{"formula": "GaAs(110) passivated with one OH group on every outermost Ga and one H atom on every outermost As", "case": "band of the O-H stretch of OH bonded to Ga (6 modes per cell), lateral cell size 1.4 nm²", "xc": "rev-vdW-DF2", "remark": "not checked against measurements", "surface-normal component of the infrared intensity per cell [km/mol]": 56}
{"formula": "Si(001)-(2×1):H surface", "case": "band of the bend of SiH bonded to two Si (mixed with the bend of H bonded to two Si; the lower in wavenumber of 2 such; one mode per cell) at the reacting site after the step H* + H* → H2(g) (with both atoms from the first of two neighbouring top atoms that aren't dimerised (SiH-H and SiH-H); each site atom also has an outer H), lateral cell size 2.4 nm²", "xc": "r2SCAN+rVV10", "remark": "not checked against measurements; this method's intensities are noisy on Si and Ge, and weak ones by twofold or more; the product may have lower forms", "surface-normal component of the infrared intensity per cell [km/mol]": 0.0}
{"formula": "hydroxylated (101) face of α-cristobalite SiO2 with 4.9 OH nm⁻² present as single silanols", "case": "band of the bend of OH bonded to Hf and Si (mixed with the bend of OH bonded to Si; motion of the slab's own bonds; the higher in wavenumber of 2 such; 2 modes per cell) at the reacting site before the step Hf-O-H* + SiCl4 → Hf-O-SiCl3* + HCl (earlier: HfCl4 binds at O-H and loses Cl as HCl, then H2O replaces the grafted group's Cl with OH, releasing HCl (three times)), lateral cell size 1.6 nm²", "xc": "DFT (PBEsol)", "remark": "not checked against measurements; rough, from few k-points", "IR intensity per cell summed over both in-plane directions [km/mol]": 430}
{"formula": "(0001) surface of β-Si3N4 bearing 6.0 NH2 and 6.0 NH per square nanometer", "case": "band of the umbrella of CH3 bonded to N (4 modes per cell) at the reacting site after the step N-H* + HfCp(NMe2)3 → N-Hf(C5H5)(NMe2)2* + HNMe2, lateral cell size 1.5 nm²", "xc": "DFT (PBEsol)", "remark": "not checked against measurements; the product may have lower forms", "surface-normal component of the infrared intensity per cell [km/mol]": 1.2}